Computed values

cubic BAs in F-43m, As on B's site next to interstitial H, charge -1, atom: As with 3 B at 2.03 to 2.05 Å and 1 As at 2.59 Å, bonded to the defect's own As | PBEsol ΔSCF on r2SCAN geometries (remark: such values missed their lab check; one k-point can split like atoms by about 0.3 eV; less sure, as charge may have moved towards the hole) | As 3d binding energy shift with respect to the pristine bulk: -1.12 eV
Al2O3 on As-terminated GaAs(001), As atom (bonded to 2 Ga at 2.52 to 2.57 Å and 1 As at 2.53 Å; 0.0 Å from the defect's centre; 0.7 Å into the GaAs from the interface) at an As dangling bond (backed by two Ga and one As) (charge -1; 0.7 Å into the GaAs from the interface) in a stack | r2SCAN ΔSCF on HSE06 geometries (remark: atoms' shifts narrowly missed their lab check; one small model of the interface) | As 3d CLS vs. the mean BE in the defect-free GaAs interior: -0.05 eV